crystal, symmetry, theory, remark, result
monoclinic Y₂TiAl, P2₁/m, DFT (r2SCAN), -, largest atomic moment 0.99 μB; magnetisation 0.03 T; size of the spin polarisation at Fermi level 1 %; lead of parallel spins over the best other order -27 meV per magnetic atom
cubic Tl₂V₂O₇, Fd3̄m, r²SCAN+rVV10, the magnetic order is undecided, largest atomic moment 0.12 μB; magnetisation 0.02 T; size of the spin polarisation at Fermi level 57 %; lead of parallel spins over the best other order 2 meV per magnetic atom
orthorhombic Co₂Pd₅Pt₂Sn, Cmmm, DFT (r2SCAN), the magnetic order is undecided, largest atomic moment 2.27 μB; magnetisation 0.00 T; size of the spin polarisation at Fermi level 0.00 %; lead of parallel spins over the best other order -3 meV per magnetic atom
Ni2IrO5, Pc, r²SCAN+U, -, largest atomic moment 1.61 μB; magnetisation 0.29 T; size of the spin polarisation at Fermi level 96 %
hexagonal Ti₂Cr₂GaC₃, P6₃/mmc, DFT-PBEsol, -, largest atomic moment 0.57 μB; magnetisation 0.00 T; size of the spin polarisation at Fermi level 0.00 %; lead of parallel spins over the best other order -8 meV per magnetic atom
VTlH, P21/m, DFT (r2SCAN), -, largest atomic moment 1.52 μB; magnetisation 0.00 T; size of the spin polarisation at Fermi level 0.00 %
BiScIrO6, R3, hybrid DFT (HSE06), -, largest atomic moment 1.14 μB; magnetisation 0.00 T; lead of parallel spins over the best other order -53 meV per magnetic atom
Zr4V3CrAs4, Pm, DFT-PBEsol, the magnetic order is undecided, largest atomic moment 0.88 μB; magnetisation 0.04 T; size of the spin polarisation at Fermi level 12 %; lead of parallel spins over the best other order 3 meV per magnetic atom
Ca4TiO5, C2/m, r²SCAN+U, -, largest atomic moment 1.32 μB; magnetisation 0.00 T; lead of parallel spins over the best other order -26 meV per magnetic atom
monoclinic SrMnGa₂O₆, C2/c, r²SCAN+U, the magnetic order is undecided, largest atomic moment 2.65 μB; magnetisation 0.00 T; lead of parallel spins over the best other order 0.0 meV per magnetic atom
orthorhombic Y₂CoRu₂, Cmce, DFT (r2SCAN), -, largest atomic moment 1.82 μB; magnetisation 0.00 T; size of the spin polarisation at Fermi level 0.00 %; lead of parallel spins over the best other order -15 meV per magnetic atom
cubic LuCu₃O₄, Pm3̄n, r²SCAN+U, the magnetic order is undecided, largest atomic moment 0.43 μB; magnetisation 0.27 T; size of the spin polarisation at Fermi level 100 %; lead of parallel spins over the best other order 0.5 meV per magnetic atom